Simulation summary

Q: What does r2SCAN meta-GGA give for YCo₅ (space group Cmmm, #65)?
A: The net magnetic moment is 1.33 μB/atom.
Experimentally, YCo5 (CaCu5 type, P6/mmm) has a saturation moment per atom of 1.37 μB (1.4 K).

Q: What does DFT (PBE) give for EuNbN2 (space group R-3m)?
A: The shear modulus is 127 GPa and the Young's modulus is 315 GPa.

Task: estimate the r²SCAN+rVV10 result for K₂VCl₄F₂ (space group C2/m, #12).
Answer: largest atomic moment 0.73 μB, magnetisation 0.00 T and lead of parallel spins over the best other order -2 meV per magnetic atom

Task: estimate the r²SCAN+U result for BaFeO₂ (space group I4/mmm, #139).
Answer: volume 16.0 Å³/atom

Q: What does r2SCAN meta-GGA give for Gd₂CdSb₄ (space group P4̄m2, #115)?
A: The bulk modulus is 59 GPa.

Task: estimate the r²SCAN fit to orders, Monte Carlo result for SrVHO₂ (space group P4/mmm, #123).
Answer: Néel temperature by the fit to orders 428 K
Measurements on it find a Néel temperature of 378 K.

Task: estimate the r²SCAN+rVV10 result for PbEuSe₂ (space group R3̄m, #166).
Answer: density 7.42 g/cm³, energy above competing phases 23 meV/atom and cohesive energy 4.21 eV/atom

Task: estimate the r2SCAN meta-GGA result for Li₂CdSn (space group P6₃/mmc, #194).
Answer: net magnetic moment 0.00 μB/atom

Task: estimate the DFT (PBE) result for Fe2CuBe3 (space group P63/mmc).
Answer: net magnetic moment 0.68 μB/atom

Task: estimate the HSEsol result for ordered Cs₀.₅Rb₀.₅AuI₃ (space group Cm, #8).
Answer: formation energy -0.76 eV/atom

Task: estimate the r2SCAN meta-GGA result for CsMnFeAs₂ (space group Cccm, #66).
Answer: density 5.11 g/cm³ and cohesive energy 3.41 eV/atom

Task: estimate the r²SCAN+rVV10 result for Ag₂SrGeS₄ (space group I4̄2m, #121).
Answer: formation energy -0.88 eV/atom

Task: estimate the r²SCAN+rVV10 result for KLi₄BiI₂ (space group R3m, #160).
Answer: net magnetic moment 0.00 μB/atom

Task: estimate the r²SCAN+D3 result for slaked lime (space group Pmn2₁, #31).
Answer: net magnetic moment 0.00 μB/atom

Task: estimate the r2SCAN meta-GGA result for tantalum tetraboride (space group C2/m, #12) (NM calculation).
Answer: density 9.05 g/cm³, cohesive energy 6.88 eV/atom and states at Fermi level 0.21 per eV per atom

Task: estimate the r²SCAN+rVV10 result for RaAg2Hg2S4 (space group P4/nbm).
Answer: density 6.27 g/cm³, energy above competing phases 33 meV/atom and cohesive energy 3.08 eV/atom

Task: estimate the DFT (PBE) result for ordered Na₀.₅Li₀.₅SrF₃ (space group Fm3̄m, #225).
Answer: density 4.10 g/cm³, energy above competing phases 190 meV/atom and cohesive energy 4.59 eV/atom

Q: What does r²SCAN+U give for SrCaMnTiO₆ (space group Pma2, #28)?
A: The formation energy is -2.98 eV/atom.

Q: What does HSE06 hybrid DFT give for Na₂Pt₃S₄ (space group Fmmm, #69)?
A: The calculated band gap is 1.49 eV.

Task: estimate the HSE06 hybrid DFT result for Y2GeIBr (space group P3m1).
Answer: calculated least direct gap 0.99 eV

Q: What does r²SCAN+U give for SrCoF6 (space group R-3) (remark: the magnetic order is undecided)?
A: The largest atomic moment is 0.90 μB and the lead of parallel spins over the best other order is 0.0 meV per magnetic atom.

Task: estimate the HSE06 hybrid DFT result for Cs₂SiH₆ (space group Fm3̄m, #225).
Answer: calculated least direct gap 3.80 eV

Q: What does r²SCAN+rVV10 give for ordered GaSe₀.₅S₀.₅ (space group P6₃mc, #186)?
A: The volume is 23.1 Å³/atom.

Task: estimate the HSE06 hybrid DFT result for Cs2PdBr4 (space group P42/mnm).
Answer: calculated band gap 2.68 eV

Task: estimate the r²SCAN+U result for Ba₃NiO₅ (space group I4/mcm, #140).
Answer: volume 17.0 Å³/atom

Q: What does PBE0 give for elpasolite K₂NaInF₆?
A: The formation energy is -2.86 eV/atom.

Task: estimate the r2SCAN meta-GGA result for PbNbS₂ (space group P6₃/mmc, #194).
Answer: formation energy -1.05 eV/atom

Task: estimate the r2SCAN meta-GGA result for HfTi₇C (space group P3m1, #156).
Answer: density 5.80 g/cm³, cohesive energy 5.39 eV/atom and states at Fermi level 0.53 per eV per atom

Task: estimate the r²SCAN+rVV10 result for Ag₂TcI₂Cl₄ (space group I4/mmm, #139).
Answer: density 4.93 g/cm³, energy above competing phases 122 meV/atom, cohesive energy 2.92 eV/atom and states at Fermi level 0.50 per eV per atom

Q: What does r²SCAN+rVV10 give for MnF3 (space group C2/c)?
A: The density is 3.84 g/cm³, the energy above competing phases is -91 meV/atom and the cohesive energy is 4.40 eV/atom.
Experimentally, it has a density of 3.701 g/cm³ (monoclinic, VF3 type, powder, 291 K, X-ray diffraction) and a cohesive energy of 4.12 eV per atom (heats of formation).

Q: What does r2SCAN meta-GGA give for Nb₂Ni₃CdSn₃ (space group C222, #21)?
A: The volume is 18.2 Å³/atom.

Q: What does DFT (PBE) give for Th₇Ni₃As₁₄ (space group Imm2, #44) (compare: mixture)?
A: The volume in PBE is 22.08 Å³ per atom and the formation energy in PBE is -0.979 eV per atom.